DFT results

L-SbOF (space group Pnma); derived from HSE06+D3, and from the study of self-trapping (r2SCAN+rVV10, with the carrier's self-interaction removed), with any spin-orbit correction; computed band gap, with any spin-orbit shift, less the depth of the self-trapped hole's level: 2.92 eV